First-principles data

Formula; Space group; measured; Method; Formation energy from the elements [eV/atom]
Mn2Pd5I; No. 115; -; r2SCAN meta-GGA; -0.36
B2 ZrRu; No. 221; formation enthalpy = -150 kJ/mol (calorimetry); r2SCAN meta-GGA; -0.72
Bi2SnO4; No. 139; -; optB86b-vdW; -1.07
Al3VO6; No. 33; -; r2SCAN meta-GGA; -3.10
Pb21CoV7O32(PO4)6; R3; -; r2SCAN+rVV10; -2.02
Ni12Zn3Si; Im-3m; -; r2SCAN meta-GGA; -0.19
CaScGe; I4/mmm; -; r2SCAN meta-GGA; -0.73
YZrCN; No. 123; -; r2SCAN meta-GGA; -1.38
TlBaBiTeO6; F-43m; -; r2SCAN meta-GGA; -1.59
MgAlBO4; No. 7; -; r2SCAN meta-GGA; -2.99
ZnBe3O4; No. 121; -; r2SCAN meta-GGA; -2.56
Hg2Zn; No. 194; -; r2SCAN+rVV10; 0.10
Cu3Be8Al; No. 160; -; r2SCAN meta-GGA; -0.14
CaHfN2; No. 166; -; HSE06 hybrid DFT; -1.64
Ti2In2N; No. 164; -; r2SCAN meta-GGA; -0.84
La2CuPd5S8; No. 47; -; DFT (PBEsol); -0.99
Nb6C3N2; No. 12; -; r2SCAN meta-GGA; -0.87
Sr2IrAl; No. 160; -; r2SCAN+rVV10; -0.45
Cr18Si5O33(CH3)5(BO3); P3; -; r2SCAN+U+rVV10; -1.90
Nd3Ni3Sb4; No. 220; -; r2SCAN meta-GGA; -0.88
Rh2Si3Te3; No. 7; -; r2SCAN+rVV10; -0.29
AgInGeS4; Pnma; -; r2SCAN meta-GGA; -0.44
Cu4URuV6O24; No. 14; -; r2SCAN+U+rVV10; -1.94
HfTi2Mo3C6; No. 193; -; r2SCAN meta-GGA; -0.62